Simulation summary

According to transition-state theory on rev-vdW-DF2//r2SCAN+rVV10, H2O adsorbed on a full inhibitor layer of thiophene (bound by thiophene → C4H3S* + ½ H2; 4.7 per nm²) on bare Cu(111) (1.48 nm² cell, gas at 10 Pa) (remark: r2SCAN+rVV10 missed its lab check on layers' densities and losses; includes a rearrangement of the surface; the reference surface relaxed to a lower form) has a log10 of the fractional coverage of physisorbed or chemisorbed intact molecules in equilibrium with the gas at 250 °C, not counting reactions of -9.0.

According to transition-state theory on ωB97M-V//r2SCAN+rVV10, bis(ethylbenzene)molybdenum adsorbed on hydroxylated SiO2(101) in the α-cristobalite phase with 4.9 single (Q³) silanol sites per nm² (A = 1.63 nm² per cell) (remark: not checked against measurements) has an activation energy for molecular desorption from the Arrhenius equation at 250 °C of 0.97 eV, a lg(k_des/s⁻¹), molecular desorption, T = 150 °C of 6.3, a lg(k_des/s⁻¹), molecular desorption, T = 250 °C of 8.5, a lg(k_des/s⁻¹), molecular desorption, T = 350 °C of 10.0 and a lg(k_des/s⁻¹), molecular desorption, T = 450 °C of 11.1.

According to transition-state theory on ωB97M-V//r2SCAN+rVV10, TiCl4 adsorbed on a full inhibitor layer of acetylacetone (enol) (bound by Hacac + OH* → C5H7O2* + H2O; 2.0 per nm²) on amorphous TiO2 with 4.1 OH/nm² (A = 1.46 nm² per cell) (remark: not checked against measurements; one patch of a glass that a learned potential made; with estimated vibrations) has an activation energy for molecular desorption from the Arrhenius equation at 250 °C of 1.25 eV, a lg(k_des/s⁻¹), molecular desorption, T = 150 °C of 2.7, a lg(k_des/s⁻¹), molecular desorption, T = 250 °C of 5.5 and a lg(k_des/s⁻¹), molecular desorption, T = 350 °C of 7.5.

According to transition-state theory on r2SCAN+rVV10, the reaction Mo(C6H6)(C6H6·H)* + H2 → Mo(C6H6·H)(H2)* + C6H6 (with the co-reactant's H-H bond parted) on β-Si3N4(0001) with 6.0 OH and 6.0 NH per nm², carrying the product of O-H* + Mo(C6H6)2 → O-Mo(C6H6)(C6H6·H)* (1.50 nm² surface unit cell, gas-phase pressure of 10 Pa) (remark: not checked against measurements; a lower path may exist; a structure isn't fully relaxed; its electronic state is in doubt; the saddle may be that of another motion; the slab has a lower form) has an Arrhenius E_a of the reaction from the adsorbed state at 250 °C of 0.88 eV, a log10 of the frequency factor for reaction of the adsorbed molecule in s⁻¹ at 250 °C of 12.2, a log10 of the forward rate constant from the adsorbed state (s⁻¹) at 250 °C of 3.7, a log10(k_rev/s⁻¹) at 250 °C of 4.9 and a log10 γ (γ = reaction probability per collision) at 250 °C of -9.2.

At the transition-state theory on rev-vdW-DF2//r2SCAN+rVV10 level, (cyclopentadienyl)tris(dimethylamido)hafnium adsorbed on a full inhibitor layer of (dimethylamino)dimethyl(octyl)silane (bound by SiMe2(nOct)(NMe2) → SiC11H26N* + CH3*; 1.3 per nm²) on bare W(110) slab (1.48 nm² surface unit cell, gas-phase pressure of 10 Pa) (remark: not checked against measurements; with estimated vibrations) shows a log10 of the fractional coverage of physisorbed or chemisorbed intact molecules in equilibrium with the gas at 250 °C, not counting reactions of -8.2.

According to transition-state theory on HSE06-D3(BJ)//r2SCAN+rVV10, the reaction MoCl5 → MoCl4* + Cl* at a full inhibitor layer of (dimethylamino)trimethylsilane (bound by SiMe3(NMe2) + H* → SiC3H9* + C2H7N; 2.7 per nm²), less one molecule per cell, on a-MoO3 with 4.1 OH/nm² (Mo native oxide model) (1.46 nm² surface unit cell, gas-phase pressure of 10 Pa) (remark: not checked against measurements; a structure isn't fully relaxed; a surface atom is drawn up, over an unknown barrier; from a constrained structure, not a true saddle; one patch of a glass that a learned potential made; the product can fall back, so it assumes a further step that takes 1 s; with estimated vibrations) has a log₁₀ of the net reaction rate per surface site (s⁻¹) at 250 °C, side reactions ignored of -8.2, a log₁₀ of the net reaction rate per surface site (s⁻¹) at 400 °C, side reactions ignored of -9.4 and a log₁₀ of the net reaction rate per surface site (s⁻¹) at 550 °C, side reactions ignored of -10.1.

According to r2SCAN+rVV10, H2 adsorbed on AlN(0001), with NH2 on three in four of the top Al atoms and NH3 on the rest, carrying the product of N-H* + Ru(EtCp)(NC4H4) → N-Ru(EtCp)* + pyrrole (A = 1.00 nm² per cell) (remark: the polar slab has an unscreened field; the precursor's own reaction is doubtful) has a nearest-neighbor distance from the molecule's H to surface N of 2.81 angstrom and a sum of the Bader net atomic charges over the adsorbed molecule of 0.00 e.

At the optB88-vdW//r2SCAN+rVV10 level, the reaction [C6H5O3P]H* + Hf(NMe2)4 → [C6H5O3P]Hf(NMe2)3* + HNMe2 (Hf(NMe2)4 = tetrakis(dimethylamido)hafnium) at a full inhibitor layer of phenylphosphonic acid (bound by PhPO3H2 + OH* → PC6H5O3* + H* + H2O; 3.3 per nm²), less one molecule per cell, on amorphous HfO2 with 6.7 OH per nm² (1.19 nm² cell) (remark: not checked against measurements; one patch of a glass that a learned potential made; the reference layer relaxed to a lower form) shows a reaction energy to the adsorbed products, relative to the separated reactants of -2.21 eV and a ΔE_rxn (separated reactants → separated products) of -2.04 eV.

At the optB88-vdW//r2SCAN+rVV10 level, the reaction CoCp(CO)2 → C7H4CoO2* + H* (by C-H scission; CoCp(CO)2 = dicarbonyl(cyclopentadienyl)cobalt) at a full inhibitor layer of acetic acid (bound by AcOH → C2H3O2* + ½ H2; 7.6 per nm²) on bare Ru(0001) slab (A = 1.57 nm² per cell) (remark: not checked against measurements; a structure isn't fully relaxed; a surface atom is drawn up, over an unknown barrier; from a constrained structure, not a true saddle; the inhibitors move aside, over an unknown barrier) shows a saddle-point energy relative to the isolated reactants of 5.51 eV, a transition-state energy relative to the adsorbed state of 6.08 eV and a ΔE‡ shift of the TS level by the inhibitor (inhibited − uninhibited, best site on each) of 7.93 eV.

At the r2SCAN+rVV10 level, the reaction [C4H9S]* + MoCl5 → Cl* + [C4H9S]MoCl4 at a full inhibitor layer of butanethiol (bound by BuSH → C4H9S* + H*; 4.4 per nm²) on clean NiSi(010) facet (space group No. 62 in the Pnma setting, shortest lattice vector b) (A = 1.13 nm² per cell) (remark: not checked against measurements; from a constrained structure, not a true saddle; the products lie above the transition state; the slab has a lower form) shows a saddle-point energy relative to the isolated reactants of -0.34 eV.

At the transition-state theory on optB88-vdW//r2SCAN+rVV10 level, the reaction Si-H* + Hf(MeCp)2Me(OMe) → Si-Hf(MeCp)2(OMe)* + CH4 (Hf(MeCp)2Me(OMe) = methoxo(methyl)bis(methylcyclopentadienyl)hafnium) on Si(110), with one H on each top Si atom (1.25 nm² cell, gas at 10 Pa) (remark: r2SCAN+rVV10 missed its lab check on sticking probabilities) shows a log₁₀ of the net reaction rate per surface site (s⁻¹) at 150 °C, side reactions ignored of -11.6, a log₁₀ of the net reaction rate per surface site (s⁻¹) at 250 °C, side reactions ignored of -9.9, a log₁₀ of the net reaction rate per surface site (s⁻¹) at 350 °C, side reactions ignored of -8.7 and a log₁₀ of the net reaction rate per surface site (s⁻¹) at 450 °C, side reactions ignored of -7.8.

According to transition-state theory on rev-vdW-DF2//r2SCAN+rVV10, the reaction HfCp(NMe2)3 → Hf(C5H5)(NMe2)2* + NMe2* (HfCp(NMe2)3 = (cyclopentadienyl)tris(dimethylamido)hafnium) on bare (110) face of NiAl (0.92 nm² surface unit cell, gas-phase pressure of 10 Pa) (remark: this method missed its lab check on sticking probabilities; crowded by its periodic images; the saddle may be that of another motion) has a log10 of the forward rate constant from the adsorbed state (s⁻¹) at 250 °C of 8.2.

At the optB88-vdW//r2SCAN+rVV10 level, the reaction [C2H6N]* + Mo(CO)6 → [C2H6N]Mo(CO)5* + CO at a full inhibitor layer of bis(dimethylamino)dimethylsilane (bound by SiMe2(NMe2)2 → SiC4H12N* + C2H6N*; 1.1 per nm²) on bare (100) face of TiN (A = 1.78 nm² per cell) (remark: not checked against measurements; other bonds change too) shows a reaction energy to the adsorbed products, relative to the separated reactants of -0.51 eV and a ΔE_rxn (separated reactants → separated products) of 0.57 eV.

At the transition-state theory on r2SCAN+rVV10 level, the reaction MoF6 → MoF4* + F* + F* at a full inhibitor layer of aniline (bound by aniline → C6H6N* + ½ H2; 2.6 per nm²), less one molecule per cell, on bare Mo(110) slab (1.54 nm² surface unit cell, gas-phase pressure of 10 Pa) (remark: not checked against measurements; from a constrained structure, not a true saddle; with estimated vibrations) shows a log10(k_rev/s⁻¹) at 400 °C of 12.0 and a log10 γ (γ = reaction probability per collision) at 400 °C of 0.0.

At the RPBE//r2SCAN+rVV10 level, the reaction MoOCl4 → MoOCl3* + Cl* on bare cubic TaN(100), distorted (1.54 nm² cell) (remark: not checked against measurements; a structure isn't fully relaxed; its electronic state is in doubt; other bonds change too; the ideal slab's distortion is peculiar to this cell) shows a reaction energy with the products still adsorbed and the surface annealed, referenced to the separated reactants of -5.11 eV.

At the transition-state theory on rev-vdW-DF2//r2SCAN+rVV10 (no better than guessing on published processes) level, the initial uptake of tetrakis(tert-butoxo)hafnium with no inhibitor on bare Cu(111) versus 4H-SiC(0001), with one H on each top Si atom (at 10 Pa precursor) (remark: this method missed its lab check on sticking probabilities; first steps on ideal surfaces, not a film's selectivity; the limits are for a further step that takes 1 s or no time; this approach missed its lab check on selectivity; uptake on H-terminated SiC is rough) shows a lower limit of log10 of the uptake rate on Cu(111) divided by that on SiC terminated with H at 250 °C of 18.5, a lower limit of log10 of the uptake rate on Cu(111) divided by that on SiC terminated with H at 350 °C of 14.0, an upper bound on log10 of the ratio of the uptake rate on Cu(111) to that on H-terminated SiC at 250 °C of 21.4 and an upper bound on log10 of the ratio of the uptake rate on Cu(111) to that on H-terminated SiC at 350 °C of 18.3.